Calculated properties

- Mn₃Fe₁₃ (P4/mmm, tetragonal): PBEsol E_form 0.04 eV per atom
- MgZnO2 (C2/m), at 7.5 GPa: rigid-ion Morse (force field) V/N 8.9 A^3/atom
- Ge2Y2Te5 (P-3m1), +1.5% biaxial strain in the (0001) plane: HSE06@PBE calculated energy gap 1.26 eV
- InAlO3 (Pm-3m), at 6 GPa: r2SCAN calculated energy gap 0.00 eV